Simulation summary

| formula | case | method | remark | smallest-magnitude principal value of the ¹⁷⁷Hf hyperfine tensor [MHz] | hafnium-177 hyperfine interaction tensor eigenvalue with the middle absolute value [MHz] | ¹⁷⁷Hf principal hyperfine coupling constant (largest in magnitude) [MHz] |
|---|---|---|---|---|---|---|
| monoclinic HfO$_{2}$ | Al$_\text{Hf}$–Zr$_\text{Hf}$ pair, charge 0, spin 1/2, about C1 symmetry, nucleus: Hf with 7 O at 2.04 to 2.29 Å, 2.29 Å from the atom with the most spin | DFT-HSE06 | a lower, rearranged state exists; the isotropic part lacks core polarization | -13.0 | -13.6 | -15.5 |